First-principles data

crystal & symmetry & case & method & result \\
\hline
GaSe3S3Br3 & P-1 & - & r2SCAN+D4 & formation energy -0.34 eV per atom \\
beta-sodium ferrite & - & transition: Néel & PBE force theorem & Curie-Weiss temperature by the force theorem -1913 K; magnon bandwidth by the force theorem 315 meV; magnon speed by the force theorem 95.2 km/s \\
ordered Cs$_{0.5}$Rb$_{1.5}$Se & Pmc2$_1$ & - & hybrid DFT (HSE06) & theoretical least direct gap 2.82 eV \\
TlAuTe & Cmcm & - & r2SCAN+rVV10 & formation energy -0.16 eV per atom \\